First-principles data

[rev-vdW-DF2] W(C2H5)F2 on W(110): shortest bond from adsorbate W to surface W = 2.54 Å, closest C(ads)–W(surf) contact = 2.39 Å, closest H(ads)–W(surf) contact = 1.97 Å, closest F(ads)–W(surf) contact = 2.09 Å, W–C bond distance in the adsorbate = 2.18 Å, C–H bond distance in the adsorbate = 1.18 Å